Calculated properties

LDA predicts that a 2D sheet of NbS2 (two layers, turned 180°, S over a hollow) has an electron work function of 6.34 eV.
LDA predicts that a 2D sheet of C (two layers, parallel, C over a hollow) (remark: doubtful) has an electron work function of 4.52 eV.
r²SCAN gives a 2D sheet of TaS2 (two layers, turned 180°, S over Ta) an electron work function of 6.09 eV.